{"compound": "gaseous Te(SiMe3)", "system": "name: (trimethylsilyl)tellurium", "method": "binary-encounter-Bethe (BEB) theory on Hartree-Fock orbitals with an ωB97M-V threshold", "remark": "not checked against measurements", "total electron-impact ionization cross section Q_ion(70 eV) [Å²]": 17.2, "total electron-impact ionization cross section Q_ion(100 eV) [Å²]": 16.1, "total electron-impact ionization cross section Q_ion(200 eV) [Å²]": 12.1, "total electron-impact ionization cross section Q_ion(500 eV) [Å²]": 6.82, "total electron-impact ionization cross section Q_ion(1000 eV) [Å²]": 4.06}
{"compound": "gaseous YMeCl2", "system": "name: dichloro(methyl)yttrium", "method": "binary-encounter-Bethe (BEB) theory on Hartree-Fock orbitals with an ωB97M-V threshold", "remark": "not checked against measurements; Hartree-Fock's electronic state may differ from DFT's", "total electron-impact ionization cross section Q_ion(70 eV) [Å²]": 13.6, "total electron-impact ionization cross section Q_ion(100 eV) [Å²]": 13.0, "total electron-impact ionization cross section Q_ion(200 eV) [Å²]": 10.1, "total electron-impact ionization cross section Q_ion(500 eV) [Å²]": 5.80, "total electron-impact ionization cross section Q_ion(1000 eV) [Å²]": 3.49}
{"compound": "gaseous TiCp2Cl2", "system": "name: dichlorobis(cyclopentadienyl)titanium", "method": "binary-encounter-Bethe (BEB) theory on Hartree-Fock orbitals with an ωB97M-V threshold", "remark": "not checked against measurements; Hartree-Fock's electronic state may differ from DFT's", "total electron-impact ionization cross section Q_ion(70 eV) [Å²]": 30.3, "total electron-impact ionization cross section Q_ion(100 eV) [Å²]": 29.4, "total electron-impact ionization cross section Q_ion(200 eV) [Å²]": 23.3, "total electron-impact ionization cross section Q_ion(500 eV) [Å²]": 13.7, "total electron-impact ionization cross section Q_ion(1000 eV) [Å²]": 8.27}
{"compound": "gaseous NbMe5", "system": "name: pentamethylniobium", "method": "binary-encounter-Bethe (BEB) theory on Hartree-Fock orbitals with an ωB97M-V threshold", "remark": "not checked against measurements; Hartree-Fock's electronic state may differ from DFT's", "total electron-impact ionization cross section Q_ion(70 eV) [Å²]": 20.6, "total electron-impact ionization cross section Q_ion(100 eV) [Å²]": 19.9, "total electron-impact ionization cross section Q_ion(200 eV) [Å²]": 15.6, "total electron-impact ionization cross section Q_ion(500 eV) [Å²]": 9.02, "total electron-impact ionization cross section Q_ion(1000 eV) [Å²]": 5.44}
{"compound": "gaseous Re(OH)4", "system": "name: tetrahydroxorhenium", "method": "binary-encounter-Bethe (BEB) theory on Hartree-Fock orbitals with an ωB97M-V threshold", "remark": "not checked against measurements; its ionization threshold is unsure; Hartree-Fock's electronic state may differ from DFT's", "total electron-impact ionization cross section Q_ion(70 eV) [Å²]": 11.1, "total electron-impact ionization cross section Q_ion(100 eV) [Å²]": 11.4, "total electron-impact ionization cross section Q_ion(200 eV) [Å²]": 9.77, "total electron-impact ionization cross section Q_ion(500 eV) [Å²]": 6.12, "total electron-impact ionization cross section Q_ion(1000 eV) [Å²]": 3.81}
{"compound": "gaseous AlCl2(dmae)", "system": "name: dichloro(2-dimethylaminoethoxo)aluminium", "method": "binary-encounter-Bethe (BEB) theory on Hartree-Fock orbitals with an ωB97M-V threshold", "remark": "not checked against measurements", "total electron-impact ionization cross section Q_ion(70 eV) [Å²]": 21.3, "total electron-impact ionization cross section Q_ion(100 eV) [Å²]": 20.9, "total electron-impact ionization cross section Q_ion(200 eV) [Å²]": 16.7, "total electron-impact ionization cross section Q_ion(500 eV) [Å²]": 9.86, "total electron-impact ionization cross section Q_ion(1000 eV) [Å²]": 5.98}
{"compound": "gaseous SnCp(OH)", "system": "name: (cyclopentadienyl)(hydroxo)tin", "method": "binary-encounter-Bethe (BEB) theory on Hartree-Fock orbitals with an ωB97M-V threshold", "remark": "not checked against measurements", "total electron-impact ionization cross section Q_ion(70 eV) [Å²]": 16.8, "total electron-impact ionization cross section Q_ion(100 eV) [Å²]": 16.1, "total electron-impact ionization cross section Q_ion(200 eV) [Å²]": 12.7, "total electron-impact ionization cross section Q_ion(500 eV) [Å²]": 7.36, "total electron-impact ionization cross section Q_ion(1000 eV) [Å²]": 4.45}
{"compound": "gaseous Al(NH2)", "system": "name: amidoaluminium", "method": "binary-encounter-Bethe (BEB) theory on Hartree-Fock orbitals with an ωB97M-V threshold", "remark": "not checked against measurements", "total electron-impact ionization cross section Q_ion(70 eV) [Å²]": 6.19, "total electron-impact ionization cross section Q_ion(100 eV) [Å²]": 5.73, "total electron-impact ionization cross section Q_ion(200 eV) [Å²]": 4.27, "total electron-impact ionization cross section Q_ion(500 eV) [Å²]": 2.40, "total electron-impact ionization cross section Q_ion(1000 eV) [Å²]": 1.43}